Calculated properties

- φ-Mn3Al10: r²SCAN root-mean-square Fermi velocity 2.80 10⁵ m/s, plasma frequency along a 2.23 eV, plasma frequency along b 2.23 eV, plasma frequency along c 1.98 eV
- La3MgBi5 (space group P63/mcm), (0001) surface: r²SCAN+rVV10 work function 3.94 eV
- monoclinic Y3Co2Ge4 (space group C2/m, monoclinic): r²SCAN density 6.62 g/cm³, energy above competing phases 19 meV/atom, cohesive energy 4.87 eV/atom, states at Fermi level 0.46 per eV per atom
- tetragonal Sr3MgSe4 (space group P4/mmm, tetragonal): r²SCAN+rVV10 bulk modulus 49 GPa